Q: What does r2SCAN give for Ti$_4$BTe$_2$ (space group I4/m)?
A: The states at Fermi level with spin-orbit coupling is 0.31 per eV per atom.

Q: What does r2SCAN give for Cu$_4$LaSr (space group Pmmm)?
A: The nearest neighbours (Cu–Cu) is 2.43 Å, the nearest neighbours (La–Cu) is 3.17 Å and the nearest neighbours (Sr–Cu) is 3.20 Å.